Simulation summary

PBEsol on r²SCAN+rVV10 geometries predicts that CaHfO3 with the perovskite structure ((111) epitaxial film at a biaxial misfit strain of -2%, P21/c phase, pseudocubic axes chosen so that a ≤ b ≤ c) (remark: not checked against measurements) has an average Born effective charge of Ca along the a axis of 2.35 e, an average Born dynamical charge of Ca along b of 2.45 e, an avg. Ca Born effective charge (BEC, cc component) of 2.45 e, an average Born effective charge of Hf along the a axis of 5.56 e, an average Born dynamical charge of Hf along b of 5.63 e and an avg. Hf Born effective charge (BEC, cc component) of 5.63 e.